DFT results

formula  symmetry  system  theory  remark  result  measured
AgCl  No. 166  +2.4% biaxial strain in the (111) plane  rSCAN  -  computed widest gap near the Fermi level 1.333 eV; computed gap between filled and empty levels 1.333 eV  unstrained AgCl (rock-salt, Fm-3m): band gap = 3.2 eV (300 K, indirect)
β-TiCl₃  -  neutral titanium-site vacancy (V_Ti), supercell of 24 atoms  PBE+D3(BJ)  doubtful: the average over energy may be far from the value at the Fermi level itself, and can even change the other way  density of states within about 0.4 eV of the Fermi level 0.108 states/eV per atom  -
AlBN2  P3m1  (11-20) surface, 5.7 Å film  SevenNet-l3i5 (machine-learned potential)  -  surface energy 0.35 J/m2  -
Y₃TaO₇  No. 63  zirconium-on-yttrium substitution (Zr_Y) (8-fold site), 16.7% Zr-doped  HSE06@PBE  -  computed widest gap near the Fermi level 3.550 eV; computed gap between filled and empty levels 1.110 eV; net spin moment of the cell 0.999 μB; largest spin moment on one atom 0.492 μB  -
cubic Mg₂Ge  -  aluminum-on-germanium substitution (Al_Ge), 1/8 substitution  DFT-r2SCAN  doubtful: the moment doesn't fit the electron count, so bands are partly filled on this k-mesh  net spin moment of the cell 0.717 μB; largest spin moment on one atom 0.060 μB  -
TiSiC₂  No. 156  nitrogen-on-carbon substitution (N_C) (site 3 of 6), 4.17% N-doped  DFT-PBEsol  -  lattice constant a 3.168 Å; lattice constant c 15.91 Å; mean distance from the doped site to its 4 nearest neighbours 1.955 Å; change in volume per atom -0.449 %  -
Sn₃S₅Se  No. 146  2D sheet, number of layers: 2  DFT-PBE  -  computed band gap 1.31 eV  -
WRe₂O₉  No. 123  -  PET-OMat-S (machine-learned potential)  -  elastic constant C44 71.84 GPa; Poisson's ratio (Hill average) 0.267  -